| Compound | Case | Method | Remark | Segregation energy from its most stable site in bulk Rh (negative if bound) (most stable site) [eV] |
|---|---|---|---|---|
| P solute at the fcc Rh Σ7 (321)[-111] STGB | with 1.23 solute atoms per square nanometre | PBEsol | the same calculation in r2SCAN missed its lab check | -1.66 |